{"formula": "titanium tritelluride (TiTe3)", "sg": "P21/m", "xc": "rVV10", "formation energy [eV/atom]": -0.44}
{"formula": "Cu5Al", "sg": "Cmmm", "xc": "DFT (PBEsol)", "formation energy [eV/atom]": -0.13}
{"formula": "V4GaSnC2", "sg": "P-6m2", "xc": "hybrid DFT (HSE06)", "formation energy [eV/atom]": -0.51}
{"formula": "NaLaTe2", "sg": "R-3m", "xc": "RPA@r²SCAN", "formation energy [eV/atom]": -1.58}
{"formula": "BaCaAuAs", "sg": "F-43m", "xc": "DFT (PBEsol)", "formation energy [eV/atom]": -0.89}
{"formula": "Ag2HgSiSSe3", "sg": "Cm", "xc": "hybrid DFT (HSE06)", "formation energy [eV/atom]": -0.38}
{"formula": "RbMgAsBr3Cl3", "sg": "P1", "xc": "DFT (LDA)", "formation energy [eV/atom]": -1.47}
{"formula": "La5Si2O12", "sg": "C2/m", "xc": "DFT (PBEsol)", "formation energy [eV/atom]": -3.15}
{"formula": "CdGePBi", "sg": "I212121", "xc": "hybrid DFT (HSE06)", "formation energy [eV/atom]": 0.05}
{"formula": "Ca2AgAu4Sb3", "sg": "P-4m2", "xc": "optB88-vdW", "remark": "doubtful: it includes the strain energy of another functional's geometry", "formation energy [eV/atom]": -0.38}
{"formula": "Li2MgZnAs2", "sg": "P-4m2", "xc": "DFT (PBEsol)", "formation energy [eV/atom]": -0.60}
{"formula": "TiIr5", "sg": "Cmmm", "xc": "DFT (LDA)", "remark": "doubtful: it includes the strain energy of another functional's geometry", "formation energy [eV/atom]": -0.46}
{"formula": "Ge7C3", "sg": "Imm2", "xc": "DFT (r2SCAN)", "formation energy [eV/atom]": 0.53}
{"formula": "Sc3As2S", "sg": "Immm", "xc": "TPSS", "remark": "doubtful: it includes the strain energy of another functional's geometry", "formation energy [eV/atom]": -1.67}
{"formula": "Sc6WO12", "sg": "R-3", "xc": "r²SCAN+D3(BJ)", "formation energy [eV/atom]": -3.61, "lab value": "formation enthalpy = -3.5878 eV/atom"}
{"formula": "Sc5Cr", "sg": "Cmmm", "xc": "hybrid DFT (HSE06)", "remark": "not the ground state; doubtful", "formation energy [eV/atom]": 0.01}
{"formula": "Cd2Be2S3Se", "sg": "Amm2", "xc": "PET-OMAD-S (machine-learned potential)", "formation energy [eV/atom]": -0.75}
{"formula": "SnMoS4", "sg": "R3m", "xc": "HSE06+D3(BJ)", "formation energy [eV/atom]": -0.57}
{"formula": "Sc2In3Ga3N8", "sg": "P3m1", "xc": "SCAN", "remark": "doubtful: it includes the strain energy of another functional's geometry", "formation energy [eV/atom]": -0.66}
{"formula": "Sc2SnS4", "sg": "C2/m", "xc": "DFT (PBEsol)", "formation energy [eV/atom]": -1.51}
{"formula": "C15 LaPt2", "sg": "Fd-3m", "xc": "DFT (PBEsol)", "formation energy [eV/atom]": -1.07}
{"formula": "Ba2SrO3", "sg": "P-3m1", "xc": "DFT (PBEsol)", "formation energy [eV/atom]": -2.69}
{"formula": "Ni3Au2Bi", "sg": "P-6m2", "xc": "revTPSS", "remark": "doubtful: it includes the strain energy of another functional's geometry", "formation energy [eV/atom]": 0.15}
{"formula": "Rh3PtGa2", "sg": "P2/m", "xc": "MACE-MPA-0 (machine-learned potential)", "formation energy [eV/atom]": -0.47}
{"formula": "Sr2H3Br", "sg": "P-3m1", "xc": "SOGGA", "formation energy [eV/atom]": -1.03}
{"formula": "Be3Hg2ZnSe6", "sg": "P3m1", "xc": "MS0", "formation energy [eV/atom]": -0.54}
{"formula": "MgZnPbSnS4", "sg": "P2/m", "xc": "DFT (PBEsol)", "formation energy [eV/atom]": -0.71}
{"formula": "Nb4Rh4Sn3Sb", "sg": "P-43m", "xc": "MACE-MPA-0 (machine-learned potential)", "formation energy [eV/atom]": -0.44}
{"formula": "MoZnB4", "sg": "Immm", "xc": "DFT (r2SCAN)", "formation energy [eV/atom]": -0.01}
{"formula": "CaZn3Se4", "sg": "Pm", "xc": "r²SCAN+D3(BJ)-ATM", "remark": "doubtful: it includes the strain energy of another functional's geometry", "formation energy [eV/atom]": -1.06}
{"formula": "CdHg3Te4", "sg": "R3m", "xc": "hybrid DFT (HSE06)", "remark": "doubtful: it includes the strain energy of another functional's geometry", "formation energy [eV/atom]": -0.35}
{"formula": "Ba2SnOS3", "sg": "Immm", "xc": "hybrid DFT (HSE06)", "formation energy [eV/atom]": -1.72}